Simulation summary

Task: estimate the transition-state theory on PBE0-D3(BJ) result for the gas-phase reaction Ta(iBu)Cl4 → TaHCl4 + Me2C=CH2 (remark: not checked against measurements; the saddle lies below the separated products).
Answer: log10 of the high-pressure rate constant in s⁻¹ (200 °C) 2.9, log10 of the high-pressure rate constant in s⁻¹ (300 °C) 4.6 and log10 of the high-pressure rate constant in s⁻¹ (400 °C) 5.9

Q: What does transition-state theory on r²SCAN-D4//PBE0-D3(BJ) give for the gas-phase reaction InH2(NEt2) → InH + HNEt2 (remark: not checked against measurements)?
A: The log10 of the high-pressure rate constant in s⁻¹ (200 °C) is -5.7, the log10 of the high-pressure rate constant in s⁻¹ (300 °C) is -2.4 and the log10 of the high-pressure rate constant in s⁻¹ (400 °C) is -0.1.

Task: estimate the transition-state theory on ωB97M-V//PBE0-D3(BJ) result for the gas-phase reaction SnH3(NiPr2) → SnH2 + HNiPr2 (remark: not checked against measurements).
Answer: log10 of the high-pressure rate constant in s⁻¹ (200 °C) -7.8, log10 of the high-pressure rate constant in s⁻¹ (300 °C) -4.1 and log10 of the high-pressure rate constant in s⁻¹ (400 °C) -1.5

Task: estimate the transition-state theory on PBE0-D3(BJ) result for the gas-phase reaction HfCl3(NHiPr) → HfHCl3 + HN=CMe2 (remark: not checked against measurements; the saddle lies below the separated products).
Answer: log10 of the high-pressure rate constant in s⁻¹ (200 °C) -5.1, log10 of the high-pressure rate constant in s⁻¹ (300 °C) -1.1 and log10 of the high-pressure rate constant in s⁻¹ (400 °C) 1.0

Task: estimate the transition-state theory on ωB97M(2)//PBE0-D3(BJ) result for the gas-phase reaction AlH2(OtBu) → AlH + tBuOH (remark: not checked against measurements).
Answer: log10 of the high-pressure rate constant in s⁻¹ (200 °C) -19.4, log10 of the high-pressure rate constant in s⁻¹ (300 °C) -13.6 and log10 of the high-pressure rate constant in s⁻¹ (400 °C) -9.6

Task: estimate the transition-state theory on PBE0-D3(BJ) result for the gas-phase reaction Sc(OiPr)3 → ScH(OiPr)2 + Me2CO (remark: not checked against measurements; the saddle lies below the separated products; a lower saddle may have been missed).
Answer: log10 of the high-pressure rate constant in s⁻¹ (200 °C) -6.5, log10 of the high-pressure rate constant in s⁻¹ (300 °C) -2.0 and log10 of the high-pressure rate constant in s⁻¹ (400 °C) 1.1

Q: What does transition-state theory on r²SCAN-D4//PBE0-D3(BJ) give for the gas-phase reaction BH2(vinyl) → BH + C2H4 (remark: not checked against measurements; the saddle lies below the separated products; the program warned about an electronic state)?
A: The log10 of the high-pressure rate constant in s⁻¹ (200 °C) is -27.2, the log10 of the high-pressure rate constant in s⁻¹ (300 °C) is -19.6 and the log10 of the high-pressure rate constant in s⁻¹ (400 °C) is -14.2.

Q: What does transition-state theory on PBE0-D3(BJ) give for the gas-phase reaction Al(tBu)Cl2 → AlHCl2 + Me2C=CH2 (remark: not checked against measurements)?
A: The log10 of the high-pressure rate constant in s⁻¹ (200 °C) is -3.9, the log10 of the high-pressure rate constant in s⁻¹ (300 °C) is -1.1 and the log10 of the high-pressure rate constant in s⁻¹ (400 °C) is 0.9.

Q: What does transition-state theory on r²SCAN-D4//PBE0-D3(BJ) give for the gas-phase reaction CaEt2 → CaHEt + C2H4 (remark: not checked against measurements; the saddle lies below the separated products)?
A: The log10 of the high-pressure rate constant in s⁻¹ (200 °C) is 5.5, the log10 of the high-pressure rate constant in s⁻¹ (300 °C) is 6.9 and the log10 of the high-pressure rate constant in s⁻¹ (400 °C) is 7.9.

Task: estimate the transition-state theory on r²SCAN-D4//PBE0-D3(BJ) result for the gas-phase reaction SbH2(iBu) → SbH + isobutane (remark: not checked against measurements; the products need a change of spin).
Answer: log10 of the high-pressure rate constant in s⁻¹ (200 °C) -5.6, log10 of the high-pressure rate constant in s⁻¹ (300 °C) -2.3 and log10 of the high-pressure rate constant in s⁻¹ (400 °C) 0.0

Task: estimate the transition-state theory on CCSD(T)//PBE0-D3(BJ) result for the gas-phase reaction AsH2Et → AsH + C2H6 (remark: not checked against measurements; the products need a change of spin).
Answer: log10 of the high-pressure rate constant in s⁻¹ (200 °C) -9.0, log10 of the high-pressure rate constant in s⁻¹ (300 °C) -5.1 and log10 of the high-pressure rate constant in s⁻¹ (400 °C) -2.3

Q: What does transition-state theory on PBE0-D3(BJ) give for the gas-phase reaction GaMe2(NiPr2) → GaMe2(NHiPr) + propene (remark: not checked against measurements)?
A: The log10 of the high-pressure rate constant in s⁻¹ (200 °C) is -16.2, the log10 of the high-pressure rate constant in s⁻¹ (300 °C) is -11.0 and the log10 of the high-pressure rate constant in s⁻¹ (400 °C) is -7.4.

Q: What does transition-state theory on PBE0-D3(BJ) give for the gas-phase reaction Zr(NMe2)3(NEtMe) → Zr(NHMe)(NMe2)3 + C2H4 (remark: not checked against measurements)?
A: The log10 of the high-pressure rate constant in s⁻¹ (200 °C) is -16.5, the log10 of the high-pressure rate constant in s⁻¹ (300 °C) is -11.3 and the log10 of the high-pressure rate constant in s⁻¹ (400 °C) is -7.7.

Task: estimate the transition-state theory on ωB97M(2)//PBE0-D3(BJ) result for the gas-phase reaction SiH2(NEt2)2 → SiH3(NEt2) + EtN=CHMe (remark: not checked against measurements).
Answer: log10 of the high-pressure rate constant in s⁻¹ (200 °C) -20.5, log10 of the high-pressure rate constant in s⁻¹ (300 °C) -14.6 and log10 of the high-pressure rate constant in s⁻¹ (400 °C) -10.5

Q: What does transition-state theory on PBE0-D3(BJ) give for the gas-phase reaction TeH(tBu) → TeH2 + Me2C=CH2 (remark: not checked against measurements)?
A: The log10 of the high-pressure rate constant in s⁻¹ (200 °C) is -5.1, the log10 of the high-pressure rate constant in s⁻¹ (300 °C) is -1.7 and the log10 of the high-pressure rate constant in s⁻¹ (400 °C) is 0.7.

Q: What does transition-state theory on ωB97M(2)//PBE0-D3(BJ) give for the gas-phase reaction Ti(nBu)Cl3 → TiHCl3 + C4H8 (C4H8: 1-butene) (remark: not checked against measurements; the saddle lies below the separated products)?
A: The log10 of the high-pressure rate constant in s⁻¹ (200 °C) is -1.5, the log10 of the high-pressure rate constant in s⁻¹ (300 °C) is 1.1 and the log10 of the high-pressure rate constant in s⁻¹ (400 °C) is 2.9.

Q: What does transition-state theory on PBE0-D3(BJ)//ωB97M-V give for the gas-phase reaction NbHCl4 → NbCl3 + HCl (remark: not checked against measurements; the products need a change of spin)?
A: The log10 of the high-pressure rate constant in s⁻¹ (200 °C) is -4.9, the log10 of the high-pressure rate constant in s⁻¹ (300 °C) is -1.6 and the log10 of the high-pressure rate constant in s⁻¹ (400 °C) is 0.8.

Q: What does transition-state theory on PBE0-D3(BJ) give for the gas-phase reaction SeH(NMe2) → Se + HNMe2 (remark: not checked against measurements; the products need a change of spin)?
A: The log10 of the high-pressure rate constant in s⁻¹ (200 °C) is -1.9, the log10 of the high-pressure rate constant in s⁻¹ (300 °C) is 0.7 and the log10 of the high-pressure rate constant in s⁻¹ (400 °C) is 2.6.

Q: What does transition-state theory on r²SCAN-D4//PBE0-D3(BJ) give for the gas-phase reaction TeH(iPr) → TeH2 + propene (remark: not checked against measurements)?
A: The log10 of the high-pressure rate constant in s⁻¹ (200 °C) is -4.5, the log10 of the high-pressure rate constant in s⁻¹ (300 °C) is -1.2 and the log10 of the high-pressure rate constant in s⁻¹ (400 °C) is 1.2.

Q: What does transition-state theory on CCSD(T)//PBE0-D3(BJ) give for the gas-phase reaction Ba(NEtMe)2 → BaH(NEtMe) + MeN=CHMe (remark: not checked against measurements; the saddle lies below the separated products)?
A: The log10 of the high-pressure rate constant in s⁻¹ (200 °C) is 2.3, the log10 of the high-pressure rate constant in s⁻¹ (300 °C) is 5.1 and the log10 of the high-pressure rate constant in s⁻¹ (400 °C) is 6.4.

Task: estimate the transition-state theory on CCSD(T)//ωB97M-V result for the gas-phase reaction BH2(iBu) → BH3 + Me2C=CH2 (remark: not checked against measurements; the saddle lies below the separated products).
Answer: log10 of the high-pressure rate constant in s⁻¹ (200 °C) 4.3, log10 of the high-pressure rate constant in s⁻¹ (300 °C) 5.9 and log10 of the high-pressure rate constant in s⁻¹ (400 °C) 6.9

Task: estimate the transition-state theory on ωB97M-V//PBE0-D3(BJ) result for the gas-phase reaction Sb(OtBu)3 → Sb(OH)(OtBu)2 + Me2C=CH2 (remark: not checked against measurements).
Answer: log10 of the high-pressure rate constant in s⁻¹ (200 °C) -11.3, log10 of the high-pressure rate constant in s⁻¹ (300 °C) -6.9 and log10 of the high-pressure rate constant in s⁻¹ (400 °C) -3.7

Q: What does transition-state theory on ωB97M(2)//PBE0-D3(BJ) give for the gas-phase reaction MoO2(NMe2)2 → MoO2H(NMe2) + MeN=CH2 (remark: not checked against measurements)?
A: The log10 of the high-pressure rate constant in s⁻¹ (200 °C) is -8.9, the log10 of the high-pressure rate constant in s⁻¹ (300 °C) is -5.0 and the log10 of the high-pressure rate constant in s⁻¹ (400 °C) is -2.3.

Q: What does transition-state theory on PBE0-D3(BJ) give for the gas-phase reaction PH2(NEtMe) → PH2(NHMe) + C2H4 (remark: not checked against measurements)?
A: The log10 of the high-pressure rate constant in s⁻¹ (200 °C) is -18.0, the log10 of the high-pressure rate constant in s⁻¹ (300 °C) is -12.6 and the log10 of the high-pressure rate constant in s⁻¹ (400 °C) is -8.7.